crystal & symmetry & system & functional & remark & result \\
\hline
MnLiAsO$_5$ & P-1 & neutral Li vacancy (VLi), 32-atom simulation cell, with respect to the elemental phases & r²SCAN & - & formation energy 5.13 eV \\
GaIrBaO$_6$ & P312 & neutral H interstitial (H$_{i}$), calculated in a cell of 27 atoms & r²SCAN & - & largest shift of a host atom 0.324 Å \\
Sn$_2$AuLa$_5$ & Pbam & Ge substitutional on Sn (GeSn), 1/8 substitution & r²SCAN & - & substitution energy 0.15 eV \\
Zr2Ir6B & Fm-3m & (111) surface, 13.9 Å film & HSEsol & - & work function 5.44 eV \\
β-Cu$_4$Ti(100) slab & - & d$_{slab}$ = 4.5 Å & r²SCAN & - & surface energy 1.74 J/m2 \\
TaSrNO$_2$ & I4cm & Y substitutional on Sr (YSr), 1/8 substitution & r²SCAN+D3(BJ)-ATM & - & substitution energy 0.12 eV \\
ZnSc$_3$N(110) slab & Cmcm & d$_{slab}$ = 6.3 Å & PBEsol & - & density of states within about 0.2 eV of the Fermi level 0.944 states/eV per atom \\
anatase TiO$_2$ & I4$_1$/amd & P substitutional on O (PO), 1/20 substitution & HSE06 & - & substitution energy 7.36 eV \\
TiHf$_3$Se$_6$Te$_2$ & P2/m & Sb substitutional on Se (SbSe) (next to 3 Hf), 1/24 substitution & SCAN+rVV10 & doubtful: it includes the strain energy of another functional's geometry & substitution energy 2.60 eV \\
InAu$_2$Ca & P6$_3$/mmc & - & PBEsol & without LO-TO splitting & highest zone-center phonon frequency 201 cm-1 \\
SnNiBaGe$_2$(100) slab & I4mm & d$_{slab}$ = 9.1 Å & BEEF-vdW & - & work function 3.64 eV \\
In2PSb & P21/m & (001) surface, 10.8 Å film & r²SCAN & - & surface energy 0.22 J/m2 \\
Ti6Rh8NiPd & I4/mmm & - & LDA & - & computed band gap 0.00 eV \\
In$_4$HgAs$_4$Se(11-20) slab & R3m & d$_{slab}$ = 4.3 Å & AM05 & - & electron affinity 3.36 eV \\
Al$_4$AuAg$_3$O$_8$ & Imm2 & - & SevenNet-l3i5 (machine-learned potential) & - & bulk modulus 157 GPa \\
tetragonal MgTl2SiTe4 & I-42m, no. 121 & (100) face, 4.2 Å thick & LDA & - & ionization energy 5.50 eV \\
CdAt2 & R-3m & sheet, 3 layers & LAK & - & computed band gap 1.93 eV \\
In$_6$NPSb$_4$ & Pmm2 & neutral In vacancy (VIn) (next to 2 P and 2 Sb), 24-atom simulation cell, with respect to the elemental phases & PET-OMAD-S (machine-learned potential) & - & formation energy 2.72 eV \\
Sc$_4$P$_3$N & Pm-3m & - & PET-OMat-S (machine-learned potential) & - & shear modulus (Hill average) 67.30 GPa; Young's modulus (Hill average) 167.9 GPa; highest zone-centre vibration of the computed cell 368.4 cm⁻¹; Poisson's ratio (Hill average) 0.247; longitudinal speed of sound in a polycrystal 7.606 km/s; transverse speed of sound in a polycrystal 4.406 km/s \\
SnAgDy(10-10) slab & P6$_3$mc & d$_{slab}$ = 4.1 Å & r²SCAN & doubtful & density of states within about 0.2 eV of the Fermi level 1.388 states/eV per atom \\
TiTl$_2$LiCl$_6$ & R-3 & neutral Tl vacancy (VTl), calculated in a cell of 40 atoms & r²SCAN & - & spin polarisation near the Fermi level 95.32 %; net spin moment of the cell 3 μB; largest spin moment on one atom 0.753 μB \\
InCuAu & - & (001)-cut slab, ≈14-Å-thick layer, indices in the ordered crystal's lattice basis & PBEsol & - & density of states within about 0.2 eV of the Fermi level 0.317 states/eV per atom \\
VMo4Ir5 & P4/mmm & (110) surface, 7.7 Å film & HISS & - & work function 4.81 eV \\
Pb$_3$SSe$_2$(010) slab & P2$_1$/m & d$_{slab}$ = 8.5 Å & r²SCAN & - & ionization energy 4.78 eV \\
WCoP$_2$(11-20) slab & P6$_3$/mmc & d$_{slab}$ = 4.9 Å & PBEsol & - & work function 4.84 eV \\
AgCr$_2$S$_4$ & I4$_1$/amd & neutral Ag interstitial (Ag$_{i}$), calculated in a cell of 28 atoms & HSE06 & - & net spin moment of the cell 21.35 μB; largest spin moment on one atom 2.992 μB \\
beta-Sr$_2$SiO$_4$ & - & Ru substitutional on Si (RuSi), 1/4 substitution & HSE06 & - & computed gap between filled and empty levels 2.692 eV \\
VInCaF$_6$ & P312 & neutral H interstitial (H$_{i}$), calculated in a cell of 27 atoms & PBEsol & - & net spin moment of the cell 7 μB; largest spin moment on one atom 1.869 μB \\
SnZr$_2$Hf$_2$S$_{10}$ & C2/m & isolated sheet, 1-layer slab & HISS & - & ionization energy 7.59 eV \\
WSeTe & C2/m & - & rVV10 & - & density of states within about 0.2 eV of the Fermi level 0.266 states/eV per atom \\
Al$_2$Cu$_2$Ni & - & (010)-cut slab, approximately 7 Å in thickness, {001}-oriented in the parent tetragonal frame, gallium in place of the outermost aluminum & HSE06 & - & density of states within about 0.2 eV of the Fermi level 0.266 states/eV per atom \\
cubic BiK$_3$ & Fm-3m & neutral Bi vacancy (VBi), in the potassium-rich limit, using a cell of 32 atoms & PET-OMat-S (machine-learned potential) & - & formation energy 0.89 eV \\